Computed values

Q: What does DD-RSH-CAM give for a Crᵢ center in 2H-molybdenum(IV) selenide (space group P6₃/mmc, hexagonal) (remark: a lower state may be missing; a less sure level; less sure for a partly filled d or f shell; this method missed its lab check)?
A: The double donor level (+1/+2) above Ev is 0.38 eV and the double donor level (+1/+2) below Ec is 1.00 eV.

Q: What does rev-vdW-DF2 give for the band of the skeletal bend at Si bonded to two C, N and O (2 modes per cell) at the reacting site after the step O-H* + SiMe2(NMe2)2 → O-SiMe2(NMe2)* + HNMe2 on hydroxylated monoclinic HfO2(-111), with 2.3 terminal OH and 2.3 bridging OH per nm² (1.3 nm² cell) (remark: such values missed their lab check in r2SCAN+rVV10; the product may have lower forms; less sure, as it couples to atoms that were held)?
A: The intensity-weighted ⟨ν̃_harm⟩ is 355 1/cm.

Task: estimate the HISS result for a regular Zr-O bond near the interface of amorphous ZrO2 on amorphous Al2O3 (1.3 Å into the amorphous ZrO2 from interface 1, total charge 0, reaction: Zr-O + H2 → Zr-H + H-O) (remark: one path at one site in one model; an end point may not be fully relaxed; the path dips below its end; not checked against measurements).
Answer: total-energy change from initial to final state -0.49 eV

Task: estimate the ωB97M-V//r²SCAN+rVV10 result for the reaction Sn* + 4 F* + 2 SiI4(g) → Sn vacancy + SnF2I2(g) + 2 SiFI3(g) at a top Sn atom (originally bonded to 5 O and 1 F) on fluorinated (110)-oriented rutile SnO₂ with a surface fluorine concentration of 9.3 atoms nm⁻² (cell area 1.29 nm²) (remark: r2SCAN+rVV10 missed its lab check on which materials etch; sensitive to the slab's thickness).
Answer: total reaction energy per atom removed 3.43 eV

Task: estimate the LAK with a full core hole on r²SCAN geometries result for an O atom (neighbours Ga at 1.93 Å (which has 4 O), In at 2.11 Å (5 O), In at 2.13 Å (5 O), In at 2.24 Å (6 O)) in amorphous In-Ga-Zn oxide (In:Ga:Zn = 4:1:1) (defect-free, quenched sample 5, 1 eV broadening, energy scale calibrated to ZnO's measured peak) (remark: not checked against measurements; a learned potential made the glass).
Answer: oxygen K-edge photoabsorption cross section at peak 1 of 5 1.04 Mb, O K-edge absorption cross section at the 2nd of 5 peaks 0.72 Mb, σ_peak (O K-edge XAS, peak 3 of 5) 0.78 Mb, cross section at the 4th of 5 maxima in the O K-edge XANES 0.44 Mb and cross section at the 5th of 5 maxima in the O K-edge XANES 0.46 Mb

Q: What does binary-encounter-Bethe (BEB) theory on G0W0 levels//ωB97X-D3(BJ) give for gaseous C2H3F (name: fluoroethylene) (remark: not checked against measurements)?
A: The total electron-impact ionization cross section Q_ion(100 eV) is 5.86 Å², the total electron-impact ionization cross section Q_ion(200 eV) is 4.95 Å², the total electron-impact ionization cross section Q_ion(500 eV) is 3.05 Å² and the total electron-impact ionization cross section Q_ion(1000 eV) is 1.89 Å².

Task: estimate the HISS result for an O vacancy in the interface region of SiO₂ on relaxed Si₀.₅Ge₀.₅(001) (z = 0.0 Å into amorphous SiO₂, with z = 0 at interface 1) (remark: one site in one model; shallow levels aren't counted).
Answer: stable charge state q for EF anywhere in the Si₀.₅Ge₀.₅ band gap 0.00 e

Q: What does PBEsol give for randomly placed Zr atoms on Si sites in Zr2Si (space group I4/mcm) (6.2 per 100 lattice sites, or 19% of the Si sites)?
A: The typical Si–Si nearest-neighbor distance is 2.66 angstrom, the typical dNN(Si→Zr) is 2.76 angstrom and the typical Zr–Zr nearest-neighbor distance is 2.92 angstrom.

Task: estimate the harmonic transition-state theory on rev-vdW-DF2 result for the reaction Ru(acac)2(CO)₂* → Ru(acac)(CO)₂* + acac* on Ru(0001) precovered with 5.7 CO per nm² (1.59 nm² cell, acac: acetylacetonate) (remark: this method missed its lab check on clean surfaces' barriers; a lower path may have been missed; any barrier to entering the layer is left out; DFT didn't follow the whole path; may be too fast, as any rise to the separated fragments isn't counted).
Answer: log10 of the reactive sticking coefficient at 300 °C, neglecting site blocking by the layer 0.0

Q: What does ωB97X-D3(BJ) give for an intermediate in the gas-phase exchange of ligands between TiBr₄ and TiCl₄ to give TiBr₃Cl and TiBrCl₃ (S = 0, new bonds formed and old bonds not yet broken)?
A: The molar entropy at 298 K and 1 bar referenced to the isolated reactants is -146.9 J/(mol K) and the sum of Hirshfeld charges on the atoms of the first reactant is 0.04 e.

Q: What does HSE06 give for Ga_Zn-v_In in indium gallium zinc oxide (space group P2/m, monoclinic) (cation-ordered structure, In site coordinated by 6 O, average distance 2.19 Å, total magnetic moment 2 μB for q = 0 and 1 μB for q = -1) (remark: one charge is never the lowest (negative U); the same atoms are lower as another defect; such energies were too low in their lab check)?
A: The vertical emission energy for recombination of a conduction band electron with the defect in charge state 0 is 0.93 eV and the E_opt (vertical), hole photoionization to the valence band from charge 0 is 2.09 eV.

Q: What does r²SCAN+rVV10//rev-vdW-DF2 give for the reaction Ni(CH2CHCH2)(Cp)* → Ni(CH2CHCH2)* + (Cp)* on Al/Ni-terminated NiAl(110) precovered with 12.8 Al per nm² (0.94 nm² cell) (remark: this method puts whole depositions too far uphill; the surface itself rearranges)?
A: The surface reaction energy ΔE, each adsorbate in its own cell is -1.11 eV.